We ran BLYP on Li2AgF3 (space group C2/m) (remark: doubtful: it relaxed to a cell whose proportions differ from the given one's by over 8%) and found that its heat of formation is -2.55 eV atom⁻¹.
We ran DFT-LDA on Au₃In (space group Fm-3m) (remark: doubtful: it includes the strain energy of another functional's geometry) and found that its heat of formation is -0.10 eV atom⁻¹.
When AuGaCl₄ (space group C2/m) is calculated with PBEsol+D3, the heat of formation is -0.93 eV atom⁻¹.
We ran revTPSS on CaSrNb₂O₆ (space group P4/mmm) (remark: doubtful: it includes the strain energy of another functional's geometry) and found that its heat of formation is -2.80 eV atom⁻¹.
When WTiV₂Se₈ (space group C2/m) is calculated with GGA-PBE, the heat of formation is -0.58 eV atom⁻¹.
We ran PET-MAD-S 1.6 (machine-learned potential) on ordered Ge₂.₅Si₀.₅N₄ (space group F-43m) and found that its heat of formation is -0.22 eV atom⁻¹.
When ScAg₂ (space group I4/mmm) is calculated with revTPSS (remark: doubtful: it includes the strain energy of another functional's geometry), the heat of formation is -0.30 eV atom⁻¹.
When Cu₂ZnSnO₄ (space group P-3m1) is calculated with DFT-LDA, the heat of formation is -1.08 eV atom⁻¹.